When InGa2P3 (space group P3m1) is calculated with PBE, the calculated minimum direct band gap is 0.729 eV.
When AgCsO (space group Cmcm, #63) (in the CsAuO lattice) is calculated with PBEsol, the calculated minimum direct band gap is 1.520 eV.